Sr4UN4 in C2/m by r2SCAN+rVV10 → exfoliation energy normalised by in-plane area 71.6 meV Å⁻², exfoliation energy excluding the vdW contribution 60.9 meV Å⁻²